[TM] rhombohedral Rh2AgSn4 (#166) (remark: doubtful: it includes the strain energy of another functional's geometry): formation energy from the elements = -0.36 eV atom⁻¹
[DFT-r2SCAN] tetragonal RbCuC2 (#131), B_C, substituted fraction x = 1/16: total magnetization of the cell = 1 μ_B, maximum local spin moment = 0.184 μ_B
[vdW-DF-cx] orthorhombic SrZnO2 (#33): electron effective mass m* = 0.34 m_e
[DFT-PBEsol] orthorhombic Co5CuAl6 (#65), Mn_Co (site 3 of 3), 20% Mn-doped: near-Fermi-level density of states (DOS, window half-width ≈ 0.4 eV) = 0.581 states/eV per atom, electron spin polarization in an energy window around EF = 2.68 %, maximum local spin moment = 0.195 μ_B
[SevenNet-0+D3(BJ) (machine-learned potential)] orthorhombic HMgOF (#31): VRH shear modulus G = 51.88 GPa, E_VRH = 129.8 GPa, Hill-averaged Poisson ratio = 0.251, aggregate compressional wave velocity VP = 7.407 km s⁻¹, aggregate shear-wave velocity VS = 4.272 km s⁻¹, θD from the mean sound velocity = 683.8 K
[PET-OMat-S (machine-learned potential)] Mg2Zn3Ga4 (Fmmm), In substituting for Ga, 1 in 16: ΔE_sub = 0.08 eV
[DFT-r2SCAN] cubic Nb8TaAl3Mo4 (#221): volume per atom = 17.0 Å^3/atom
[DFT-HSE06] HfTa2Si2 (P4/mbm): near-Fermi-level density of states (DOS, window half-width ≈ 0.4 eV) = 0.210 states/eV per atom
[DFT-r2SCAN] orthorhombic Ru2Al11Pb (#44), close dopant pair: d_min(Pb–Pb) = 2.938 Å
[DFT-r2SCAN] trigonal CdZn5Se4TeS (#143): volume per atom = 23.8 Å^3/atom
[DFT-r2SCAN] orthorhombic Au14CuGe (#38), v_Au^{0} (site 3 of 7), 32-site supercell, all Δμ = 0 relative to the elemental phases: E_f = 0.16 eV
[LDA+U] orthorhombic CrOCl (#59), freestanding sheet, 2 layers thick: maximum local spin moment = 2.907 μ_B
[DFT-HSE06] rhombohedral La3CoBi (#166), Ru_Co, substituted fraction x = 1/7: ΔE_sub = -1.05 eV
[r²SCAN+rVV10] orthorhombic Ta2NbWRu2(100) (#65), 8.9 Å thick (remark: doubtful: it includes the strain energy of another functional's geometry): surface energy = 2.99 J/m²
[DFT-HSE06] hexagonal Ti5Rh3 (#193), Mo_Ti (8-fold site), substituted fraction x = 1/20: ΔE_sub = 0.49 eV
[HSE12] La3Au2Si4 (C2/m), (001) surface, 8.3 Å film: calculated energy gap = 0.00 eV
[PET-MAD-S 1.6 (machine-learned potential)] Ba2PtAl (R3m) (remark: without LO-TO splitting): top zone-centre optical mode = 262 1/cm
[PET-MAD-S 1.6 (machine-learned potential)] tetragonal Au5AgZn4 (#123): bulk modulus B0 = 104 GPa
[BEEF-vdW] hexagonal CaMg6Cu6 (#191), v_Mg^{0} (15-fold site), 39-site supercell, all Δμ = 0 relative to the elemental phases (remark: doubtful: it includes the strain energy of another functional's geometry): E_f = 1.45 eV
[DFT (LDA)] monoclinic Ge5Te6(110) (#12), 11.6 Å thick: CBM depth below vacuum = 4.53 eV
[DFT (LDA)] tetragonal Sc4AsSe4(110) (#87), 12.0 Å thick: near-Fermi-level density of states (DOS, window half-width ≈ 0.2 eV) = 0.324 states/eV per atom
[DFT-HSE06] tetragonal GaAl4As3Sb2(100) (#119), 8.3 Å thick: mean NN distance = 2.489 Å, z_max − z_min of the slab's atomic positions = 7.287 Å, minimum distance between any two atoms = 2.429 Å
[r²SCAN+SOC] tetragonal Mg2Sc2Au3Zn (#115), Au_Zn^{0}, cell size N_atoms = 32: near-Fermi-level density of states (DOS, window half-width ≈ 0.4 eV) = 0.463 states/eV per atom
[optB86b-vdW] rhombohedral Ta4Cr3C7 (#146), F_C (site 3 of 3), 14.3% F-doped: near-Fermi-level density of states (DOS, window half-width ≈ 0.4 eV) = 0.505 states/eV per atom, electron spin polarization in an energy window around EF = 20.03 %, total magnetization of the cell = 4.81 μ_B, maximum local spin moment = 1.685 μ_B